Computed values

monoclinic HfO2(010) between Mo(110) electrodes, O atom (bonded to 3 Hf at 2.06 to 2.08 Å; 2.5 Å from the defect's centre; 3.5 Å into the monoclinic HfO2(010) from the electrode's outer plane) at an O vacancy (4.0 Å into the monoclinic HfO2(010) from the electrode's outer plane) in a stack
functional: r²SCAN ΔSCF
remark: atoms' shifts narrowly missed their lab check; one small model of the interface
core-level O 1s binding-energy shift (relative to the same atom without the defect): -0.07 eV

clean W(110), O atom (in CO; bonded to C, and to 2 W of the surface) of reacted COS (split into CO (on W) and S (on W)), 0.88 nm⁻² coverage
functional: r²SCAN ΔSCF on r²SCAN+rVV10 geometries
remark: not checked against measurements; other products may be lower
core-level O 1s binding-energy shift (relative to O bonded to C in gaseous COS, after adding the adsorbate-free surface's work function): -3.81 eV
initial-state part of the O 1s shift (relative to O bonded to C in gaseous COS, after adding the adsorbate-free surface's work function): 0.29 eV
final-state (screening) part of the O 1s shift (relative to O bonded to C in gaseous COS, after adding the adsorbate-free surface's work function): -4.10 eV

amorphous In-Ga-O with In:Ga = 1:2, O atom (neighbours Ga at 1.90 Å (which has 4 O), Ga at 1.95 Å (4 O), Ga at 2.16 Å (5 O), In at 2.29 Å (6 O); 2.85 Å from the defect) at an O vacancy holding one H (charge -1; as H on metal; the missing O was bonded to 1 In and 2 Ga; nearest metals Ga at 1.5 Å, In at 1.6 Å, Ga at 2.3 Å, Ga at 3.3 Å and In at 3.4 Å)
functional: r²SCAN ΔSCF
remark: not checked against measurements; a learned potential made the glass; metals trap two of the electrons, and in HSE06 such forms are almost never as stable as charge +1; without the cell's charged background, about 0.2 eV higher per unit of positive charge
core-level O 1s binding-energy shift (relative to its element's mean in the defect-free film): 0.41 eV

amorphous mixed oxide of indium, gallium and zinc in the atomic proportions 1:4:1, O atom (neighbours Ga at 1.88 Å (which has 4 O), Ga at 1.90 Å (4 O), Ga at 1.95 Å (2 O); 3.16 Å from the defect) at an O vacancy holding one H (charge -1; as H on metal; the missing O was bonded to 3 Ga; nearest metals Ga at 1.5 Å, Ga at 2.1 Å, Ga at 2.4 Å, Ga at 3.7 Å and Ga at 3.8 Å)
functional: LAK ΔSCF on r²SCAN geometries
remark: not checked against measurements; a learned potential made the glass; metals trap two of the electrons, and in HSE06 such forms are almost never as stable as charge +1; without the cell's charged background, about 0.2 eV higher per unit of positive charge
core-level O 1s binding-energy shift (relative to its element's mean in the defect-free film): 0.12 eV

amorphous InGaZnO₄ with an amorphous SiO₂ overlayer (model #2), O atom (bonded to 1 Ga at 1.93 Å, 1 Zn at 2.07 Å and 2 In at 2.14 to 2.31 Å; 3.2 Å from the defect's centre; 3.2 Å into the amorphous InGaZnO4 from the interface) at an O vacancy with added Cl (charge +1; 6.4 Å into the amorphous InGaZnO4 from the interface) in a stack
functional: r²SCAN ΔSCF on HSE06 geometries
remark: atoms' shifts narrowly missed their lab check; one small model of the interface; includes a wider rearrangement of the stack
core-level O 1s binding-energy shift (relative to the same atom without the defect): 1.12 eV

hydroxylated anatase TiO₂(001) at a terminal OH coverage of 4.7 nm⁻², O atom (in C2H4O; bonded to C, and to Ti of the surface) of reacted MeCHO (turned into C2H5O2 (with OH from the slab, on Ti)), 0.78 nm⁻² coverage
functional: HSE06 ΔSCF on r²SCAN+rVV10 geometries
remark: not checked against measurements; the real surface's full reconstruction is left out; other products may be lower
core-level O 1s binding-energy shift (relative to O bonded to C in gaseous MeCHO): -1.93 eV

amorphous mixed oxide of indium, gallium and zinc in the atomic proportions 3:2:1, O atom (neighbours Ga at 1.88 Å (which has 4 O), Ga at 2.02 Å (5 O), In at 2.29 Å (5 O), In at 2.39 Å (6 O)), melt-quench model no. 4, without defects
functional: HSE06 ΔSCF on r²SCAN geometries
remark: not checked against measurements; a learned potential made the glass
core-level O 1s binding-energy shift (relative to its element's mean in the defect-free film): 0.35 eV

amorphous In-Ga-O with In:Ga = 1:5, O atom (neighbours Ga at 1.87 Å (which has 4 O), Ga at 1.88 Å (4 O), Ga at 1.97 Å (4 O); 1.99 Å from the defect) at an O vacancy (charge +2; the missing O was bonded to 1 In and 2 Ga; nearest metals Ga at 2.1 Å, Ga at 2.3 Å, In at 2.4 Å, Ga at 3.1 Å and Ga at 3.2 Å)
functional: r²SCAN ΔSCF
remark: not checked against measurements; a learned potential made the glass; includes a lasting rearrangement of the glass; without the cell's charged background, about 0.2 eV higher per unit of positive charge
core-level O 1s binding-energy shift (relative to its element's mean in the defect-free film): 0.57 eV

InGaZnO₄ (amorphous, low density, 4.75 g/cm³), O atom (of a hydroxyl; neighbours Zn at 1.98 Å (which has 4 O), Zn at 2.10 Å (3 O), In at 2.44 Å (5 O); H at 0.976 Å; 0.98 Å from the defect) at two interstitial H from a split H2 (charge 0; as one H on metal and a hydroxyl; the metals nearest to either H are In at 1.7 Å, Zn at 2.4 Å, Zn at 2.4 Å, In at 2.8 Å and Zn at 3.4 Å)
functional: LAK ΔSCF on r²SCAN geometries
remark: a learned potential made the glass; the structure isn't a minimum in HSE06
core-level O 1s binding-energy shift (relative to its element's mean in the defect-free film): 1.84 eV

HfO₂ (amorphous) on WSe₂ (monolayer), O atom (bonded to 4 Hf at 2.10 to 2.40 Å; 2.5 Å from the defect's centre; 3.1 Å into the amorphous HfO2 from the interface) at an O vacancy (charge 0; 4.2 Å into the amorphous HfO2 from the interface) in a stack
functional: HSE06 ΔSCF on HSE06+D3(BJ) geometries
remark: atoms' shifts narrowly missed their lab check; one small model of the interface
core-level O 1s binding-energy shift (relative to the mean line inside the amorphous HfO2 without the defect): -0.41 eV

Ga₂O₃ in the amorphous phase, O atom (neighbours Ga at 1.86 Å (which has 4 O), Ga at 1.92 Å (5 O), Ga at 1.98 Å (6 O)), melt-quench model no. 8, without defects
functional: HSE06 ΔSCF on r²SCAN geometries
remark: not checked against measurements; a learned potential made the glass
core-level O 1s binding-energy shift (relative to its element's mean in the defect-free film): -0.90 eV

amorphous mixed oxide of indium, gallium and zinc in the atomic proportions 1:2:1, O atom (neighbours Ga at 1.88 Å (which has 4 O), Ga at 1.94 Å (5 O), Ga at 1.96 Å (4 O); 3.22 Å from the defect) at an O vacancy holding one H (charge +1; as H on metal; the missing O was bonded to 1 In and 2 Ga; nearest metals Ga at 1.8 Å, Ga at 2.2 Å, In at 3.3 Å, In at 3.4 Å and Ga at 3.5 Å)
functional: r²SCAN ΔSCF
remark: not checked against measurements; a learned potential made the glass; without the cell's charged background, about 0.2 eV higher per unit of positive charge
core-level O 1s binding-energy shift (relative to its element's mean in the defect-free film): 0.78 eV

Si(111) with an overlayer of SiO₂ (model 2), O atom (bonded to 2 Si at 1.61 to 1.66 Å with an angle of 140°; 3.7 Å from the defect's centre; at the interface) at a Si dangling bond (backed by three Si, a centre of the Pb family) (charge -1; 1.2 Å into the Si from the interface) in a stack
functional: PBEsol ΔSCF on HSE06 geometries
remark: atoms' shifts narrowly missed their lab check; one small model of the interface
core-level O 1s binding-energy shift (relative to the mean line inside the amorphous SiO2 without the defect): -1.37 eV
initial-state part of the O 1s shift (relative to the mean line inside the amorphous SiO2 without the defect): -0.36 eV
final-state (screening) part of the O 1s shift (relative to the mean line inside the amorphous SiO2 without the defect): -1.01 eV

Hf₀.₅Zr₀.₅O₂ on SiO₂ (both amorphous), O atom (bonded to 3 Zr at 2.06 to 2.16 Å; 2.2 Å from the defect's centre; 5.6 Å into the amorphous Hf0.5Zr0.5O2 from the interface) at interstitial H (charge +1; 4.6 Å into the amorphous Hf0.5Zr0.5O2 from the interface) in a stack
functional: PBEsol ΔSCF on HSE06 geometries
remark: atoms' shifts narrowly missed their lab check; one small model of the interface
core-level O 1s binding-energy shift (relative to the mean line inside the amorphous Hf0.5Zr0.5O2 without the defect): -0.17 eV
initial-state part of the O 1s shift (relative to the mean line inside the amorphous Hf0.5Zr0.5O2 without the defect): -0.07 eV
final-state (screening) part of the O 1s shift (relative to the mean line inside the amorphous Hf0.5Zr0.5O2 without the defect): -0.10 eV

clean CoSi₂(111) surface with Si–Co–Si trilayer termination, O atom (in O3Ru; bonded to Ru, and to Si and Co of the surface) of reacted RuO4 (split into O3Ru (on Co and Si) and O (on Co and Si)), 0.91 nm⁻² coverage
functional: RPBE ΔSCF on r²SCAN+rVV10 geometries
remark: not checked against measurements; other products may be lower
core-level O 1s binding-energy shift (relative to O bonded to Ru in gaseous RuO4, after adding the adsorbate-free surface's work function): -3.65 eV

alpha-quartz GeO2 (space group P3121), P on Ge's site next to a vacancy of O, charge -1, atom: O with 1 P at 1.48 Å, part of the defect
functional: r²SCAN ΔSCF
remark: such values missed their lab check
core-level O 1s binding-energy shift (relative to the perfect crystal): -1.38 eV
initial-state part of the O 1s shift (relative to the perfect crystal): -1.66 eV
final-state (screening) part of the O 1s shift (relative to the perfect crystal): 0.28 eV

amorphous Al2O3 on amorphous SiO2, O atom (bonded to 3 Al at 1.83 to 1.87 Å; 2.4 Å from the defect's centre; 4.7 Å into the amorphous Al2O3 from the interface) at an O vacancy (charge +2; 3.7 Å into the amorphous Al2O3 from the interface) in a stack
functional: r²SCAN ΔSCF on HSE06 geometries
remark: atoms' shifts narrowly missed their lab check; one small model of the interface; includes a wider rearrangement of the stack
core-level O 1s binding-energy shift (relative to the mean line inside the amorphous Al2O3 without the defect): 0.60 eV

HfSiO4 on Si(001), O atom (bonded to 1 Si at 1.69 Å and 2 Hf at 2.13 to 2.19 Å; 5.4 Å from the defect's centre; 3.1 Å into the amorphous HfSiO4 from the interface) at an O vacancy (charge 0; 2.8 Å into the amorphous HfSiO4 from the interface) in a stack
functional: PBEsol ΔSCF on HSE06 geometries
remark: atoms' shifts narrowly missed their lab check; one small model of the interface; includes a wider rearrangement of the stack; atoms move off their sites
core-level O 1s binding-energy shift (relative to the mean line inside the amorphous HfSiO4 without the defect): 0.46 eV
initial-state part of the O 1s shift (relative to the mean line inside the amorphous HfSiO4 without the defect): 0.72 eV
final-state (screening) part of the O 1s shift (relative to the mean line inside the amorphous HfSiO4 without the defect): -0.26 eV

amorphous mixed oxide of indium, gallium and zinc in the atomic proportions 4:1:1, O atom (neighbours Ga at 1.91 Å (which has 3 O), In at 2.20 Å (6 O), In at 2.22 Å (5 O), In at 2.31 Å (6 O); 2.61 Å from the defect) at an O vacancy with one H 3.5 Å away (charge -1; as H on metal; the missing O was bonded to 2 In and 1 Ga; the metals nearest to the vacant site are In at 1.7 Å, In at 1.8 Å, In at 2.1 Å, In at 3.0 Å and In at 3.6 Å)
functional: r²SCAN ΔSCF
remark: not checked against measurements; a learned potential made the glass; it may ionize in a larger cell; metals trap two of the electrons, and in HSE06 such forms are almost never as stable as charge +1; without the cell's charged background, about 0.2 eV higher per unit of positive charge
core-level O 1s binding-energy shift (relative to its element's mean in the defect-free film): 0.13 eV

monoclinic ZrO₂, gallium substitutional on zirconium next to a gallium substitutional on zirconium, charge -2, atom: O with 1 Ga at 1.96 Å and 2 Zr at 2.14 to 2.17 Å, 2.0 Å from the defect
functional: r²SCAN ΔSCF
remark: such values missed their lab check
core-level O 1s binding-energy shift (relative to the same site in the perfect crystal): -0.79 eV
core-level O 1s binding-energy shift (relative to the mean over O's sites in the perfect crystal): -0.57 eV
initial-state part of the O 1s shift (relative to the same site in the perfect crystal): -0.69 eV
final-state (screening) part of the O 1s shift (relative to the same site in the perfect crystal): -0.10 eV

HfO₂ on InGa₃Zn₂O₈ (both amorphous), O atom (bonded to 2 Ga at 1.84 to 1.93 Å and 1 Hf at 2.14 Å; 3.2 Å from the defect's centre; 0.6 Å into the amorphous InGa3Zn2O8 from the interface) at a Ga vacancy with added H (charge -2; 3.0 Å into the amorphous InGa3Zn2O8 from the interface) in a stack
functional: PBEsol ΔSCF on HSE06 geometries
remark: atoms' shifts narrowly missed their lab check; one small model of the interface; includes a wider rearrangement of the stack; an unsure alignment
core-level O 1s binding-energy shift (relative to the mean line inside the amorphous InGa3Zn2O8 without the defect): -0.35 eV
initial-state part of the O 1s shift (relative to the mean line inside the amorphous InGa3Zn2O8 without the defect): -0.49 eV
final-state (screening) part of the O 1s shift (relative to the mean line inside the amorphous InGa3Zn2O8 without the defect): 0.14 eV

amorphous In-Ga-Zn oxide (In:Ga:Zn = 2:1:3), O atom (of a hydroxyl; neighbours Zn at 1.93 Å (which has 5 O), In at 2.10 Å (6 O); H at 0.973 Å; 0.97 Å from the defect) at interstitial H (charge +1; as a hydroxyl; nearest metals Zn at 2.6 Å, Ga at 2.8 Å, In at 2.8 Å, In at 2.8 Å and Ga at 2.9 Å)
functional: r²SCAN ΔSCF
remark: a learned potential made the glass; includes a lasting rearrangement of the glass; without the cell's charged background, about 0.2 eV higher per unit of positive charge
core-level O 1s binding-energy shift (relative to its element's mean in the defect-free film): 0.53 eV

Si4O5N2 on Si(001), O atom (bonded to 2 Si at 1.64 to 1.70 Å with an angle of 152°; 2.5 Å from the defect's centre; 2.7 Å into the amorphous Si4O5N2 from the interface) at an O vacancy with added F (charge +1; 0.3 Å into the amorphous Si4O5N2 from the interface) in a stack
functional: r²SCAN ΔSCF on HSE06 geometries
remark: atoms' shifts narrowly missed their lab check; one small model of the interface
core-level O 1s binding-energy shift (relative to the same atom without the defect): 0.91 eV

HfO₂ on Al₂O₃ (both amorphous), O atom (bonded to 1 H at 1.02 Å and 2 Al at 1.77 to 1.83 Å; bonded to the added H; 4.1 Å into the amorphous Al2O3 from the interface) at interstitial H (charge +1; 4.9 Å into the amorphous Al2O3 from the interface) in a stack
functional: r²SCAN ΔSCF on HSE06 geometries
remark: atoms' shifts narrowly missed their lab check; one small model of the interface
core-level O 1s binding-energy shift (relative to the same atom without the defect): 1.49 eV

bare C54-TiSi2(001), O atom (in C3CoO3; bonded to C, and to Ti of the surface; O-C 1.18 Å, O-surface Ti 2.43 Å) of reacted Co(CO)3(NO) (split into C3CoO3 (on Si and Ti), N (on Si and Ti) and O (on Si and Ti)), coverage 0.64 per nm²
functional: r²SCAN ΔSCF on r²SCAN+rVV10 geometries
remark: not checked against measurements; the thin slab distorts; the surface is metastable, as it has a lower form; other products may be lower
core-level O 1s binding-energy shift (relative to O bonded to C in gaseous Co(CO)3(NO), after adding the adsorbate-free surface's work function): -3.54 eV
initial-state part of the O 1s shift (relative to O bonded to C in gaseous Co(CO)3(NO), after adding the adsorbate-free surface's work function): -0.76 eV
final-state (screening) part of the O 1s shift (relative to O bonded to C in gaseous Co(CO)3(NO), after adding the adsorbate-free surface's work function): -2.78 eV

hydroxylated α-cristobalite SiO₂(101) (single silanols, 4.9 OH/nm²), O atom (in C4H12NO3Si; bonded to H and O; donating an H bond to O) of the adsorbed product of the step O-SiH2(NEt2)* + O3 → O-SiH(NEt2)(OOOH)* (earlier: SiH2(NEt2)2 binds at O-H and loses NEt2 as HNEt2), 0.61 nm⁻² coverage
functional: PBEsol ΔSCF on r²SCAN+rVV10 geometries
remark: not checked against measurements; the product may have lower forms; less sure, as electrons probably drifted into a level that the hole pulls down
core-level O 1s binding-energy shift (relative to O bonded to O in gaseous O3): -2.01 eV

HfO₂ on InGaZnO₄ (both amorphous), O atom (bonded to 1 Ga at 1.80 Å, 1 Hf at 1.98 Å and 1 In at 2.23 Å; 2.2 Å from the defect's centre; 0.8 Å into the amorphous InGaZnO4 from the interface) at an O vacancy (charge +2; 0.9 Å into the amorphous InGaZnO4 from the interface) in a stack
functional: r²SCAN ΔSCF on HSE06 geometries
remark: atoms' shifts narrowly missed their lab check; one small model of the interface; includes a wider rearrangement of the stack
core-level O 1s binding-energy shift (relative to the mean line inside the amorphous InGaZnO4 without the defect): 0.23 eV

amorphous Ga-Zn oxide (Ga:Zn = 5:1), O atom (neighbours Ga at 1.79 Å (which has 4 O), Zn at 1.94 Å (5 O), Ga at 1.97 Å (6 O)), defect-free, quenched sample 3
functional: r²SCAN ΔSCF
remark: not checked against measurements; a learned potential made the glass
core-level O 1s binding-energy shift (relative to its element's mean in the defect-free film): -0.30 eV

amorphous Al2O3 on amorphous InGa3Zn2O8, O atom (bonded to 2 Al at 1.77 to 1.78 Å and 1 Ga at 1.83 Å; 2.4 Å from the defect's centre; 0.2 Å into the amorphous Al2O3 from the interface) at an O vacancy (charge 0; 1.9 Å into the amorphous Al2O3 from the interface) in a stack
functional: PBEsol ΔSCF on HSE06 geometries
remark: atoms' shifts narrowly missed their lab check; one small model of the interface
core-level O 1s binding-energy shift (relative to the mean line inside the amorphous Al2O3 without the defect): -0.04 eV
initial-state part of the O 1s shift (relative to the mean line inside the amorphous Al2O3 without the defect): 0.32 eV
final-state (screening) part of the O 1s shift (relative to the mean line inside the amorphous Al2O3 without the defect): -0.36 eV

amorphous In-Ga-Zn oxide (In:Ga:Zn = 5:1:3), O atom (neighbours Zn at 1.90 Å (which has 4 O), Zn at 2.01 Å (4 O), Zn at 2.03 Å (4 O), In at 2.29 Å (5 O); 3.36 Å from the defect) at an O vacancy (charge +2; the missing O was bonded to 2 In and 2 Zn; nearest metals In at 2.1 Å, Zn at 2.4 Å, In at 2.6 Å, Zn at 2.8 Å and Zn at 2.8 Å)
functional: LAK ΔSCF on r²SCAN geometries
remark: not checked against measurements; a learned potential made the glass; includes a lasting rearrangement of the glass; without the cell's charged background, about 0.2 eV higher per unit of positive charge
core-level O 1s binding-energy shift (relative to its element's mean in the defect-free film): -0.30 eV

amorphous mixed oxide of indium, gallium and zinc in the atomic proportions 2:3:1, O atom (of a hydroxyl; neighbours Ga at 1.83 Å (which has 4 O), In at 2.15 Å (6 O); H at 1.043 Å; 1.04 Å from the defect) at interstitial H (charge -1; as a hydroxyl; nearest metals Ga at 2.4 Å, Ga at 2.5 Å, In at 2.6 Å, Ga at 2.8 Å and In at 3.2 Å)
functional: LAK ΔSCF on r²SCAN geometries
remark: a learned potential made the glass; the structure isn't a minimum in HSE06; metals trap two of the electrons, and in HSE06 such forms are almost never as stable as charge +1; without the cell's charged background, about 0.2 eV higher per unit of positive charge
core-level O 1s binding-energy shift (relative to its element's mean in the defect-free film): 0.81 eV

aminated m-HfO₂(001) surface with bridging NH₂ and bridging OH coverages of 3.8 and 3.8 nm⁻², respectively, O atom (in CHO2; bonded to C, and to Hf of the surface) of reacted HCOOH (split into CHO2 (on Hf) and H (on N)), 0.95 nm⁻² coverage
functional: HSE06 ΔSCF on r²SCAN+rVV10 geometries
remark: not checked against measurements; the surface is metastable, as it has a lower form; other products may be lower
core-level O 1s binding-energy shift (relative to O bonded to C in gaseous HCOOH): -1.79 eV